Relaxed structures from a DFT study of these cases:
- Si(NCO)4 adsorbed on amorphous Si3N4 with 4.3 NH2 and 4.3 NH per nm²
- the reaction N-H* + Si(NCO)4 → N-Si(NCO)3* + HNCO on amorphous Si3N4 with 4.3 NH2 and 4.3 NH per nm²
- the reaction Si(NCO)4 → SiC4N4O4* (in which the surface's Si-N bond parts) on amorphous Si3N4 with 4.3 NH2 and 4.3 NH per nm²

They can include metastable forms and reference structures, such as a clean host or a free molecule. Learned potentials proposed many of the starting structures, and made any amorphous part.

A slab (C4H28N50O4Si32), relaxed in r2SCAN+rVV10 with the first 39 atoms held:
118
Lattice="10.7284 0 0 0.5929 10.8538 0 0 0 30" pbc="T T F"
H 2.188 4.547 6
H 5.754 2.33 6.18
H 10.494 4.26 6.169
H 3.997 7.335 6.398
H 6.981 8.052 6.418
H 3.483 2.948 6.589
H 6.258 10.457 6.727
H 5.228 4.858 6.786
Si 1.007 4.578 6.898
H 1.956 8.568 7.009
H 10.335 1.802 7.178
N 3.734 6.919 7.282
Si 5.192 1.868 7.478
N 3.711 2.662 7.536
N 8.811 6.255 7.483
H 2.967 10.382 7.474
N 5.474 0.144 7.553
H 8.732 0.884 7.606
H 11.187 8.916 7.608
N 0.959 6.191 7.706
Si 7.428 7.49 7.714
N 8.138 0.096 7.828
Si 4.791 5.75 7.882
Si 2.231 7.385 7.867
N 10.335 8.554 8.019
N 1.193 3.546 8.276
Si 10.277 6.88 8.401
N 3.258 10.443 8.433
Si 10.619 2.415 8.501
N 6.178 6.616 8.522
Si 6.696 0.455 8.708
N 6.376 2.136 8.84
Si 2.89 3.427 8.774
Si 9.291 9.658 8.783
Si 8.696 4.95 8.914
N 7.897 8.588 8.904
N 9.094 3.269 8.985
N 3.942 4.813 9.137
N 2.371 7.853 9.543
Si 2.257 0.797 9.613
N 0.538 1.145 9.565
Si 3.474 9.262 9.639
Si 7.494 3.031 9.847
N 9.791 5.974 9.784
N 7.279 4.75 9.904
N 3.076 2.263 9.998
N 4.976 8.641 9.99
Si 6.623 8.933 10.008
Si 6.405 6.203 10.218
N 7.102 10.534 10.34
N 9.651 10.527 10.299
Si 3.924 5.073 10.825
N 3.399 10.564 10.812
Si 10.526 0.269 10.898
Si 2.009 7.064 11.112
N 4.995 6.272 11.226
N 6.931 7.644 11.153
N 2.311 5.331 11.297
Si 10.047 5.754 11.439
N 7.779 2.455 11.466
Si 8.434 10.303 11.484
Si 3.649 2.438 11.626
N 4.649 3.771 11.604
Si 4.792 7.946 11.631
N 0.962 9.678 11.605
N 0.415 7.038 11.744
N 10.514 4.112 11.789
N 3.083 8.013 12.142
N 4.72 1.242 12.236
N 10.459 1.349 12.279
Si 9.425 2.777 12.271
N 8.973 8.822 12.29
Si 4.323 10.701 12.282
Si 1.429 4.239 12.38
Si 10.642 8.552 12.386
Si 6.431 1.74 12.539
H 5.068 4.024 12.493
N 8.763 6.052 12.531
N 2.218 2.697 12.586
Si 7.901 7.503 12.563
N 5.223 9.287 12.697
Si 2.135 9.348 12.838
H 6.186 9.588 12.826
N 7.264 0.269 12.863
H 8.47 5.267 13.104
Si 1.253 1.408 13.26
N 2.899 10.825 13.328
H 7.629 0.021 13.77
N 6.239 2.776 13.869
N 9.018 3.293 13.878
N 0.844 8.766 13.854
N 1.303 4.845 14.006
N 7.002 7.451 14.013
H 6.876 3.522 14.093
H 0.854 5.751 14.074
H 9.83 3.695 14.337
H 6.304 8.132 14.265
H 5.409 2.739 14.44
H 8.574 2.63 14.5
H 2.193 4.895 14.49
H 0.968 8.041 14.546
H 7.437 7.034 14.821
N 0.832 1.788 14.884
O 4.103 6.122 14.914
H 10.607 1.586 15.144
H 1.051 2.744 15.143
C 3.788 7.186 15.273
O 3.766 2.108 15.627
N 3.46 8.293 15.602
O 10.091 10.601 16.044
C 3.51 1.054 16.055
C 11.116 10.159 16.381
N 3.937 10.839 16.572
Si 3.057 9.424 16.8
N 1.393 9.679 16.827
N 3.465 8.776 18.308
C 4.273 8.605 19.18
O 5.01 8.403 20.058

A slab (C4H28N50O4Si32), relaxed in r2SCAN+rVV10 with the first 39 atoms held:
118
Lattice="10.7284 0 0 0.5929 10.8538 0 0 0 30" pbc="T T F"
H 2.188 4.547 6
H 5.754 2.33 6.18
H 10.494 4.26 6.169
H 3.997 7.335 6.398
H 6.981 8.052 6.418
H 3.483 2.948 6.589
H 6.258 10.457 6.727
H 5.228 4.858 6.786
Si 1.007 4.578 6.898
H 1.956 8.568 7.009
H 10.335 1.802 7.178
N 3.734 6.919 7.282
Si 5.192 1.868 7.478
N 3.711 2.662 7.536
N 8.811 6.255 7.483
H 2.967 10.382 7.474
N 5.474 0.144 7.553
H 8.732 0.884 7.606
H 11.187 8.916 7.608
N 0.959 6.191 7.706
Si 7.428 7.49 7.714
N 8.138 0.096 7.828
Si 4.791 5.75 7.882
Si 2.231 7.385 7.867
N 10.335 8.554 8.019
N 1.193 3.546 8.276
Si 10.277 6.88 8.401
N 3.258 10.443 8.433
Si 10.619 2.415 8.501
N 6.178 6.616 8.522
Si 6.696 0.455 8.708
N 6.376 2.136 8.84
Si 2.89 3.427 8.774
Si 9.291 9.658 8.783
Si 8.696 4.95 8.914
N 7.897 8.588 8.904
N 9.094 3.269 8.985
N 3.942 4.813 9.137
N 2.371 7.853 9.543
Si 2.226 0.799 9.609
N 0.512 1.114 9.594
Si 3.462 9.266 9.633
Si 7.499 3.03 9.841
N 9.794 5.988 9.789
N 7.273 4.745 9.889
N 3.056 2.262 9.998
N 4.974 8.675 9.954
Si 6.623 8.938 9.99
Si 6.384 6.184 10.201
N 7.136 10.536 10.32
N 9.734 10.417 10.358
Si 3.89 5.096 10.824
N 3.32 10.551 10.819
Si 10.56 0.228 11.028
Si 1.993 7.109 11.137
N 6.886 7.626 11.112
N 4.972 6.285 11.201
N 2.286 5.378 11.312
Si 10.043 5.768 11.442
N 7.811 2.459 11.452
Si 8.431 10.305 11.485
Si 3.65 2.466 11.618
N 4.63 3.807 11.594
Si 4.814 7.959 11.589
N 10.525 4.143 11.79
N 0.396 7.086 11.791
N 3.105 8.057 12.105
N 0.862 9.689 12.127
N 4.768 1.273 12.151
Si 4.374 10.742 12.223
N 10.518 1.41 12.288
Si 9.458 2.799 12.268
N 8.823 8.802 12.273
Si 1.434 4.269 12.412
Si 6.464 1.769 12.528
H 5.066 4.026 12.487
N 8.701 6.025 12.478
Si 7.805 7.455 12.544
Si 10.461 8.483 12.534
N 2.236 2.735 12.604
N 5.254 9.316 12.62
N 7.35 0.339 12.858
H 6.205 9.58 12.853
Si 2.309 9.355 13.005
H 8.523 5.277 13.141
N 2.432 0.052 13.316
Si 1.307 1.414 13.289
N 6.215 2.863 13.803
H 8.007 10.765 13.77
N 9.077 3.277 13.895
N 1.268 4.837 14.032
N 7.001 7.399 14.048
H 6.964 3.443 14.147
H 0.885 5.756 14.206
H 9.86 3.773 14.316
H 6.232 8.002 14.304
N 10.433 8.196 14.29
H 8.734 2.567 14.529
H 5.512 2.664 14.499
H 6.879 6.497 14.488
N 1.968 8.696 14.597
H 2.026 4.652 14.675
H 9.575 7.926 14.757
N 0.827 1.492 14.919
C 0.788 8.228 15.058
O 5.244 0.055 15.319
H 0.19 2.187 15.268
C 5.088 10.025 15.526
H 1.529 1.261 15.606
O 4.865 5.223 15.609
N 4.395 9.069 15.705
C 4.106 6.029 15.998
Si 2.812 8.431 16.137
O 0.873 7.845 16.266
N 3.291 6.796 16.43
N 2.558 9.418 17.514
C 1.696 9.701 18.309
O 0.924 10.039 19.111

A slab (C4H28N50O4Si32), relaxed in r2SCAN+rVV10 with the first 39 atoms held:
118
Lattice="10.7284 0 0 0.5929 10.8538 0 0 0 30" pbc="T T F"
H 2.188 4.547 6
H 5.754 2.33 6.18
H 10.494 4.26 6.169
H 3.997 7.335 6.398
H 6.981 8.052 6.418
H 3.483 2.948 6.589
H 6.258 10.457 6.727
H 5.228 4.858 6.786
Si 1.007 4.578 6.898
H 1.956 8.568 7.009
H 10.335 1.802 7.178
N 3.734 6.919 7.282
Si 5.192 1.868 7.478
N 3.711 2.662 7.536
N 8.811 6.255 7.483
H 2.967 10.382 7.474
N 5.474 0.144 7.553
H 8.732 0.884 7.606
H 11.187 8.916 7.608
N 0.959 6.191 7.706
Si 7.428 7.49 7.714
N 8.138 0.096 7.828
Si 4.791 5.75 7.882
Si 2.231 7.385 7.867
N 10.335 8.554 8.019
N 1.193 3.546 8.276
Si 10.277 6.88 8.401
N 3.258 10.443 8.433
Si 10.619 2.415 8.501
N 6.178 6.616 8.522
Si 6.696 0.455 8.708
N 6.376 2.136 8.84
Si 2.89 3.427 8.774
Si 9.291 9.658 8.783
Si 8.696 4.95 8.914
N 7.897 8.588 8.904
N 9.094 3.269 8.985
N 3.942 4.813 9.137
N 2.371 7.853 9.543
Si 2.265 0.795 9.618
N 0.544 1.14 9.559
Si 3.485 9.261 9.631
Si 7.497 3.029 9.841
N 9.794 5.969 9.782
N 7.277 4.743 9.896
N 3.083 2.259 9.995
N 4.98 8.626 9.998
Si 6.637 8.922 10.037
Si 6.421 6.2 10.216
N 7.104 10.533 10.345
N 9.648 10.529 10.31
Si 3.925 5.083 10.827
N 3.425 10.558 10.815
Si 10.528 0.275 10.894
Si 1.973 7.053 11.097
N 7.013 7.6 11.115
N 5.01 6.277 11.242
N 2.3 5.329 11.283
Si 10.029 5.744 11.435
N 7.793 2.46 11.46
Si 8.43 10.341 11.507
Si 3.658 2.443 11.622
N 4.641 3.784 11.603
Si 4.718 7.937 11.617
N 0.968 9.686 11.6
N 0.385 7.043 11.743
N 10.508 4.112 11.789
N 3.04 7.981 12.136
N 4.743 1.265 12.244
N 10.492 1.358 12.268
Si 9.44 2.761 12.273
N 8.972 8.86 12.345
Si 4.38 10.704 12.273
Si 1.429 4.229 12.366
Si 10.642 8.569 12.392
H 5.103 3.999 12.485
N 8.734 6.035 12.515
Si 7.925 7.522 12.546
Si 6.457 1.77 12.552
N 2.217 2.692 12.571
N 5.235 9.266 12.616
Si 2.147 9.352 12.819
N 7.38 0.375 12.893
H 8.516 5.314 13.191
Si 1.273 1.383 13.256
N 2.938 10.813 13.331
H 5.876 9.157 13.393
N 6.23 2.906 13.812
N 0.864 8.762 13.849
H 7.976 10.729 13.769
N 9.089 3.196 13.922
N 1.3 4.829 13.999
N 7.078 7.688 14.048
H 0.959 5.781 14.068
H 7.059 3.361 14.174
H 9.845 3.758 14.303
H 6.453 6.942 14.328
H 8.918 2.412 14.542
H 5.563 2.667 14.53
H 2.159 4.751 14.53
H 1.01 8.005 14.501
H 7.676 7.935 14.827
N 0.859 1.619 14.91
O 4.32 6.243 14.949
H 0.552 2.543 15.179
O 5.044 0.293 15.363
C 3.689 7.1 15.431
H 1.601 1.326 15.532
O 9.758 10.418 15.807
N 2.994 7.948 15.913
C 4.693 10.811 15.957
C 10.794 10.103 16.228
N 3.733 10.531 16.627
N 1.071 9.763 16.797
Si 2.655 9.256 16.941
N 2.906 8.719 18.523
C 2.96 8.941 19.703
O 3.029 9.09 20.855

A slab (C4H28N50O4Si32), relaxed in r2SCAN+rVV10 with the first 39 atoms held:
118
Lattice="10.7284 0 0 0.5929 10.8538 0 0 0 30" pbc="T T F"
H 2.188 4.547 6
H 5.754 2.33 6.18
H 10.494 4.26 6.169
H 3.997 7.335 6.398
H 6.981 8.052 6.418
H 3.483 2.948 6.589
H 6.258 10.457 6.727
H 5.228 4.858 6.786
Si 1.007 4.578 6.898
H 1.956 8.568 7.009
H 10.335 1.802 7.178
N 3.734 6.919 7.282
Si 5.192 1.868 7.478
N 3.711 2.662 7.536
N 8.811 6.255 7.483
H 2.967 10.382 7.474
N 5.474 0.144 7.553
H 8.732 0.884 7.606
H 11.187 8.916 7.608
N 0.959 6.191 7.706
Si 7.428 7.49 7.714
N 8.138 0.096 7.828
Si 4.791 5.75 7.882
Si 2.231 7.385 7.867
N 10.335 8.554 8.019
N 1.193 3.546 8.276
Si 10.277 6.88 8.401
N 3.258 10.443 8.433
Si 10.619 2.415 8.501
N 6.178 6.616 8.522
Si 6.696 0.455 8.708
N 6.376 2.136 8.84
Si 2.89 3.427 8.774
Si 9.291 9.658 8.783
Si 8.696 4.95 8.914
N 7.897 8.588 8.904
N 9.094 3.269 8.985
N 3.942 4.813 9.137
N 2.371 7.853 9.543
Si 2.227 0.8 9.608
N 0.514 1.121 9.602
Si 3.458 9.267 9.634
Si 7.498 3.031 9.84
N 9.799 5.98 9.792
N 7.272 4.745 9.889
N 3.06 2.261 9.996
N 4.971 8.678 9.955
Si 6.621 8.938 9.988
Si 6.379 6.182 10.201
N 7.135 10.536 10.317
N 9.736 10.427 10.352
Si 3.887 5.095 10.821
N 3.315 10.553 10.818
Si 10.565 0.224 11.029
Si 1.994 7.108 11.134
N 6.873 7.627 11.115
N 4.967 6.284 11.198
N 2.278 5.377 11.285
N 7.806 2.456 11.451
Si 10.051 5.758 11.451
Si 8.433 10.307 11.477
Si 3.655 2.465 11.613
N 4.633 3.806 11.588
Si 4.812 7.957 11.589
N 10.537 4.134 11.82
N 0.401 7.081 11.794
N 3.103 8.057 12.11
N 0.867 9.683 12.116
N 4.763 1.264 12.15
N 8.825 8.796 12.238
Si 4.361 10.738 12.224
N 10.512 1.394 12.308
Si 9.455 2.798 12.277
Si 1.467 4.291 12.428
Si 6.459 1.764 12.52
H 5.05 4.029 12.489
N 8.705 6.026 12.481
Si 7.807 7.454 12.535
Si 10.461 8.483 12.521
N 2.248 2.736 12.603
N 5.25 9.316 12.622
H 6.205 9.582 12.833
N 7.357 0.34 12.856
Si 2.3 9.343 13.019
H 8.529 5.277 13.145
N 2.417 0.051 13.323
Si 1.308 1.439 13.273
N 6.189 2.855 13.802
H 7.966 10.734 13.755
N 9.02 3.258 13.897
N 1.53 4.992 13.987
N 6.993 7.417 14.033
H 6.934 3.437 14.151
H 1.059 5.864 14.177
H 6.167 7.947 14.271
N 10.412 8.254 14.268
H 9.847 3.577 14.394
H 8.602 2.526 14.459
H 5.515 2.596 14.508
H 7.051 6.581 14.594
N 1.95 8.696 14.632
H 9.534 8.036 14.725
H 1.512 4.384 14.793
N 0.816 1.835 14.867
C 0.73 8.286 15.104
H 10.702 1.418 15.235
O 5.344 0.092 15.303
C 5.184 10.067 15.495
H 1.533 1.823 15.581
N 4.484 9.113 15.662
Si 2.895 8.604 16.114
O 0.688 7.981 16.314
N 3.248 7.043 16.694
C 2.745 5.968 16.886
O 2.337 4.894 17.091
N 2.505 9.772 17.307
C 1.545 10.441 17.59
O 0.07 0.286 17.896

A slab (C4H28N50O4Si32), relaxed in r2SCAN+rVV10 with the first 39 atoms held:
118
Lattice="10.7284 0 0 0.5929 10.8538 0 0 0 30" pbc="T T F"
H 2.188 4.547 6
H 5.754 2.33 6.18
H 10.494 4.26 6.169
H 3.997 7.335 6.398
H 6.981 8.052 6.418
H 3.483 2.948 6.589
H 6.258 10.457 6.727
H 5.228 4.858 6.786
Si 1.007 4.578 6.898
H 1.956 8.568 7.009
H 10.335 1.802 7.178
N 3.734 6.919 7.282
Si 5.192 1.868 7.478
N 3.711 2.662 7.536
N 8.811 6.255 7.483
H 2.967 10.382 7.474
N 5.474 0.144 7.553
H 8.732 0.884 7.606
H 11.187 8.916 7.608
N 0.959 6.191 7.706
Si 7.428 7.49 7.714
N 8.138 0.096 7.828
Si 4.791 5.75 7.882
Si 2.231 7.385 7.867
N 10.335 8.554 8.019
N 1.193 3.546 8.276
Si 10.277 6.88 8.401
N 3.258 10.443 8.433
Si 10.619 2.415 8.501
N 6.178 6.616 8.522
Si 6.696 0.455 8.708
N 6.376 2.136 8.84
Si 2.89 3.427 8.774
Si 9.291 9.658 8.783
Si 8.696 4.95 8.914
N 7.897 8.588 8.904
N 9.094 3.269 8.985
N 3.942 4.813 9.137
N 2.371 7.853 9.543
Si 2.255 0.79 9.623
N 0.536 1.145 9.573
Si 3.487 9.258 9.629
Si 7.493 3.03 9.849
N 9.799 5.953 9.785
N 7.277 4.745 9.895
N 3.085 2.248 9.985
N 4.983 8.636 9.993
Si 6.638 8.926 10.036
Si 6.425 6.203 10.221
N 7.101 10.537 10.338
N 9.645 10.53 10.317
Si 3.929 5.084 10.822
N 3.392 10.542 10.83
Si 10.502 0.313 10.915
Si 1.977 7.045 11.069
N 6.994 7.615 11.134
N 5.01 6.278 11.236
N 2.303 5.335 11.264
N 7.776 2.466 11.47
Si 10.027 5.758 11.454
Si 8.414 10.359 11.509
Si 3.653 2.446 11.612
N 4.642 3.782 11.591
Si 4.74 7.94 11.612
N 11.107 7.087 11.667
N 0.927 9.73 11.677
N 10.518 4.142 11.881
N 3.043 7.984 12.096
N 4.726 1.263 12.241
N 10.458 1.383 12.291
Si 9.408 2.799 12.325
Si 10.61 8.564 12.347
N 8.96 8.874 12.346
Si 4.364 10.712 12.292
Si 1.457 4.275 12.399
H 5.092 3.99 12.482
N 8.73 6.064 12.525
Si 6.436 1.784 12.564
N 2.22 2.702 12.55
Si 7.904 7.538 12.58
N 5.219 9.276 12.62
Si 2.196 9.364 12.754
N 7.357 0.384 12.897
Si 1.252 1.443 13.247
H 8.58 5.366 13.248
N 2.896 10.828 13.341
H 5.817 9.144 13.433
H 7.86 10.684 13.737
N 6.145 2.892 13.827
H 1.287 7.488 13.849
N 0.976 8.472 13.847
N 8.95 3.241 13.927
N 1.531 5.149 13.897
N 7.084 7.754 14.072
H 6.897 3.444 14.211
H 2.495 5.324 14.172
H 6.345 7.136 14.388
H 8.553 2.503 14.502
H 5.42 2.681 14.496
H 9.727 3.622 14.455
H 1.08 4.681 14.678
N 0.809 2.009 14.797
H 7.686 7.999 14.849
O 4.333 6.609 15.062
H 10.743 1.61 15.274
N 10.05 9.754 15.339
C 3.403 7.263 15.411
H 1.571 2.125 15.453
Si 0.843 8.783 15.642
C 9.513 10.765 15.681
N 2.473 7.897 15.787
O 8.348 0.907 15.959
O 10.213 5.189 16.385
C 10.48 6.332 16.385
N 10.703 7.507 16.425
N 1.489 10.071 16.61
C 2.497 10.707 16.751
O 2.837 0.538 16.926

A slab (C4H28N50O4Si32), relaxed in r2SCAN+rVV10 with the first 39 atoms held:
118
Lattice="10.7284 0 0 0.5929 10.8538 0 0 0 30" pbc="T T F"
H 2.188 4.547 6
H 5.754 2.33 6.18
H 10.494 4.26 6.169
H 3.997 7.335 6.398
H 6.981 8.052 6.418
H 3.483 2.948 6.589
H 6.258 10.457 6.727
H 5.228 4.858 6.786
Si 1.007 4.578 6.898
H 1.956 8.568 7.009
H 10.335 1.802 7.178
N 3.734 6.919 7.282
Si 5.192 1.868 7.478
N 3.711 2.662 7.536
N 8.811 6.255 7.483
H 2.967 10.382 7.474
N 5.474 0.144 7.553
H 8.732 0.884 7.606
H 11.187 8.916 7.608
N 0.959 6.191 7.706
Si 7.428 7.49 7.714
N 8.138 0.096 7.828
Si 4.791 5.75 7.882
Si 2.231 7.385 7.867
N 10.335 8.554 8.019
N 1.193 3.546 8.276
Si 10.277 6.88 8.401
N 3.258 10.443 8.433
Si 10.619 2.415 8.501
N 6.178 6.616 8.522
Si 6.696 0.455 8.708
N 6.376 2.136 8.84
Si 2.89 3.427 8.774
Si 9.291 9.658 8.783
Si 8.696 4.95 8.914
N 7.897 8.588 8.904
N 9.094 3.269 8.985
N 3.942 4.813 9.137
N 2.371 7.853 9.543
Si 2.255 0.795 9.614
N 0.535 1.144 9.566
Si 3.477 9.261 9.638
Si 7.495 3.032 9.845
N 9.797 5.968 9.78
N 7.273 4.746 9.89
N 3.073 2.261 9.996
N 4.976 8.634 9.997
Si 6.627 8.925 10.016
Si 6.417 6.205 10.222
N 7.097 10.532 10.344
N 9.645 10.523 10.305
Si 3.929 5.081 10.826
N 3.4 10.562 10.812
Si 10.521 0.269 10.899
Si 1.995 7.064 11.111
N 6.967 7.633 11.141
N 5.008 6.274 11.243
N 2.312 5.336 11.291
Si 10.036 5.743 11.433
N 7.783 2.462 11.468
Si 8.426 10.306 11.491
Si 3.651 2.438 11.621
N 4.646 3.773 11.599
Si 4.772 7.948 11.637
N 0.959 9.677 11.602
N 10.523 4.114 11.807
N 0.4 7.033 11.755
N 3.068 8.01 12.142
N 4.724 1.245 12.233
N 10.459 1.349 12.282
Si 9.427 2.781 12.277
N 8.972 8.838 12.323
Si 4.328 10.702 12.28
Si 1.441 4.245 12.383
Si 10.64 8.556 12.395
Si 6.432 1.747 12.536
H 5.083 4.007 12.485
N 8.694 6 12.459
N 2.222 2.699 12.584
Si 7.927 7.501 12.565
N 5.203 9.278 12.703
Si 2.133 9.354 12.835
N 7.256 0.273 12.872
H 6.166 9.537 12.885
H 8.6 5.332 13.217
Si 1.256 1.412 13.257
N 2.9 10.829 13.325
H 7.692 0.08 13.762
N 6.235 2.81 13.846
N 9.034 3.28 13.896
N 0.844 8.776 13.856
N 1.354 4.861 14.009
H 6.922 3.499 14.104
H 0.953 5.789 14.08
N 7.202 7.534 14.11
H 6.523 6.821 14.339
H 9.851 3.678 14.35
H 8.606 2.606 14.517
H 5.455 2.719 14.477
H 2.251 4.868 14.484
H 6.908 8.41 14.513
H 0.965 8.061 14.557
N 0.84 1.797 14.882
O 4.333 6.322 14.852
H 10.606 1.631 15.134
H 1.091 2.742 15.15
C 3.83 7.288 15.276
O 3.79 2.01 15.624
N 3.284 8.273 15.68
O 9.973 10.662 15.898
C 3.458 0.992 16.084
C 10.971 10.209 16.296
N 3.805 10.813 16.642
N 1.217 9.728 16.806
Si 2.875 9.431 16.851
N 3.262 8.797 18.369
C 2.903 8.37 19.433
O 2.62 7.946 20.479

A slab (H28N46Si31), relaxed in r2SCAN+rVV10 with the first 39 atoms held:
105
Lattice="10.7284 0 0 0.5929 10.8538 0 0 0 30" pbc="T T F"
H 2.188 4.547 6
H 5.754 2.33 6.18
H 10.494 4.26 6.169
H 3.997 7.335 6.398
H 6.981 8.052 6.418
H 3.483 2.948 6.589
H 6.258 10.457 6.727
H 5.228 4.858 6.786
Si 1.007 4.578 6.898
H 1.956 8.568 7.009
H 10.335 1.802 7.178
N 3.734 6.919 7.282
Si 5.192 1.868 7.478
N 3.711 2.662 7.536
N 8.811 6.255 7.483
H 2.967 10.382 7.474
N 5.474 0.144 7.553
H 8.732 0.884 7.606
H 11.187 8.916 7.608
N 0.959 6.191 7.706
Si 7.428 7.49 7.714
N 8.138 0.096 7.828
Si 4.791 5.75 7.882
Si 2.231 7.385 7.867
N 10.335 8.554 8.019
N 1.193 3.546 8.276
Si 10.277 6.88 8.401
N 3.258 10.443 8.433
Si 10.619 2.415 8.501
N 6.178 6.616 8.522
Si 6.696 0.455 8.708
N 6.376 2.136 8.84
Si 2.89 3.427 8.774
Si 9.291 9.658 8.783
Si 8.696 4.95 8.914
N 7.897 8.588 8.904
N 9.094 3.269 8.985
N 3.942 4.813 9.137
N 2.371 7.853 9.543
Si 2.256 0.797 9.613
N 0.537 1.143 9.565
Si 3.473 9.263 9.639
Si 7.495 3.03 9.847
N 9.79 5.977 9.785
N 7.28 4.75 9.906
N 3.078 2.261 9.995
N 4.974 8.64 9.989
Si 6.623 8.931 10.008
Si 6.405 6.203 10.217
N 7.104 10.532 10.341
N 9.654 10.523 10.304
Si 3.923 5.076 10.825
N 3.4 10.566 10.812
Si 10.532 0.266 10.906
Si 2.001 7.068 11.113
N 6.938 7.64 11.146
N 4.995 6.274 11.227
N 2.308 5.334 11.294
Si 10.042 5.754 11.44
N 7.782 2.451 11.466
Si 8.437 10.297 11.485
Si 3.649 2.439 11.621
N 4.648 3.773 11.6
Si 4.781 7.947 11.629
N 0.958 9.668 11.61
N 10.508 4.111 11.779
N 0.411 7.035 11.76
N 3.077 8.013 12.142
N 4.721 1.245 12.237
N 10.48 1.35 12.284
Si 9.439 2.764 12.269
N 8.967 8.817 12.309
Si 4.324 10.7 12.285
Si 1.425 4.237 12.368
Si 10.64 8.551 12.408
Si 6.434 1.736 12.535
H 5.094 4.008 12.481
N 8.76 6.048 12.537
N 2.213 2.702 12.572
Si 7.892 7.496 12.564
N 5.223 9.284 12.692
Si 2.132 9.348 12.844
H 6.187 9.575 12.828
N 7.277 0.275 12.861
H 8.417 5.257 13.071
Si 1.284 1.404 13.281
N 2.904 10.815 13.328
H 8.17 10.826 13.774
N 6.227 2.796 13.852
N 9.048 3.249 13.896
N 0.845 8.785 13.872
N 1.284 4.833 13.999
N 6.972 7.422 14
H 0.929 5.78 14.065
H 6.982 3.372 14.191
H 6.217 8.046 14.233
H 9.828 3.768 14.29
H 8.82 2.494 14.531
H 5.466 2.658 14.497
H 2.14 4.774 14.539
H 0.951 8.106 14.612
H 7.399 7.012 14.816
N 0.998 1.774 14.919
H 0.717 2.702 15.192
H 0.651 1.057 15.537

A slab (H28N46Si31), relaxed in r2SCAN+rVV10 with the first 39 atoms held:
105
Lattice="10.7284 0 0 0.5929 10.8538 0 0 0 30" pbc="T T F"
H 2.188 4.547 6
H 5.754 2.33 6.18
H 10.494 4.26 6.169
H 3.997 7.335 6.398
H 6.981 8.052 6.418
H 3.483 2.948 6.589
H 6.258 10.457 6.727
H 5.228 4.858 6.786
Si 1.007 4.578 6.898
H 1.956 8.568 7.009
H 10.335 1.802 7.178
N 3.734 6.919 7.282
Si 5.192 1.868 7.478
N 3.711 2.662 7.536
N 8.811 6.255 7.483
H 2.967 10.382 7.474
N 5.474 0.144 7.553
H 8.732 0.884 7.606
H 11.187 8.916 7.608
N 0.959 6.191 7.706
Si 7.428 7.49 7.714
N 8.138 0.096 7.828
Si 4.791 5.75 7.882
Si 2.231 7.385 7.867
N 10.335 8.554 8.019
N 1.193 3.546 8.276
Si 10.277 6.88 8.401
N 3.258 10.443 8.433
Si 10.619 2.415 8.501
N 6.178 6.616 8.522
Si 6.696 0.455 8.708
N 6.376 2.136 8.84
Si 2.89 3.427 8.774
Si 9.291 9.658 8.783
Si 8.696 4.95 8.914
N 7.897 8.588 8.904
N 9.094 3.269 8.985
N 3.942 4.813 9.137
N 2.371 7.853 9.543
Si 2.26 0.795 9.617
N 0.538 1.135 9.56
Si 3.486 9.261 9.628
Si 7.498 3.028 9.837
N 9.8 5.963 9.785
N 7.273 4.739 9.89
N 3.071 2.263 10.003
N 4.979 8.625 9.999
Si 6.639 8.916 10.039
Si 6.424 6.198 10.215
N 7.101 10.53 10.345
N 9.644 10.518 10.316
Si 3.917 5.096 10.823
N 3.428 10.558 10.806
Si 10.524 0.267 10.898
Si 1.962 7.068 11.099
N 7.037 7.588 11.096
N 5.013 6.282 11.248
N 2.292 5.345 11.27
Si 10.039 5.742 11.445
N 7.791 2.458 11.457
Si 8.424 10.338 11.511
Si 3.646 2.449 11.63
N 4.625 3.793 11.603
Si 4.701 7.942 11.614
N 0.965 9.683 11.613
N 10.531 4.11 11.807
N 11.108 7.055 11.754
N 3.034 7.987 12.147
N 4.74 1.27 12.244
N 10.479 1.355 12.268
Si 9.44 2.778 12.272
Si 4.38 10.704 12.26
Si 1.454 4.261 12.395
Si 10.636 8.574 12.422
N 8.957 8.863 12.376
Si 6.452 1.777 12.538
H 5.094 4.014 12.475
N 8.722 6.017 12.503
Si 7.921 7.505 12.538
N 2.218 2.696 12.599
N 5.266 9.275 12.584
Si 2.144 9.364 12.841
N 7.385 0.391 12.9
Si 1.264 1.388 13.235
H 8.605 5.334 13.242
N 2.949 10.826 13.315
H 5.761 9.114 13.454
H 7.838 10.666 13.716
N 6.207 2.889 13.817
N 9.037 3.227 13.906
N 0.859 8.807 13.876
N 1.446 4.981 13.963
H 1.666 5.962 14.038
N 7.035 7.626 14.033
H 6.973 3.438 14.177
H 6.403 6.861 14.24
H 9.87 3.576 14.375
H 8.675 2.464 14.466
H 5.446 2.746 14.462
H 0.949 8.128 14.617
H 1.834 4.447 14.725
N 0.773 1.761 14.848
H 7.629 7.77 14.84
H 10.67 1.262 15.139
H 1.498 1.565 15.527
